Simulation summary

NdNaS₂ in No. 166 by PET-OMat-S (machine-learned potential) -> volume 25 Å³ per atom
LuHf2Zr in P-6m2 by MACE-MPA-0 (machine-learned potential) -> volume 24 Å³ per atom